Simulation summary

We ran DFT (r2SCAN) on the (100) orthorhombic IrNb surface (space group #51) (20.5 Å film) and found that its DOS near E_F (about ±0.2 eV) is 0.651 states/eV per atom.